Formula & Case & Functional & Remark & Result \\
\hline
GaAs & As self-interstitial, μ$_{tot}$(q = +1) = 0 μB, μ$_{tot}$(q = 0) = 1 μB, q = 0 in a metastable atomic configuration & HISS & one vibration describes it poorly; such values missed their lab check & dimensionless Huang–Rhys coupling constant S for the defect relaxing in charge state +1 from its charge 0 geometry 64; effective mode energy in charge state +1, one-dimensional +1/0 configuration coordinate 14 meV; effective mode energy in charge state 0, one-dimensional +1/0 configuration coordinate 14 meV; emission FWHM at 0 K for hole capture in charge state 0 0.07 eV \\
NH$_{3}$ adsorbed on Si-terminated TaSi$_{2}$(10$\bar{1}$2) precovered with 7.9 N per nm² & A = 1.53 nm² & rev-vdW-DF2 & the surface itself rearranges; the search may have missed a lower arrangement of the layer; may include a further rebuilding of the surface & adsorbate net charge from Bader charge analysis -0.02 e; change in work function due to adsorption -0.57 eV; maximum harmonic vibrational wavenumber of the adsorbate 3418 cm-1 \\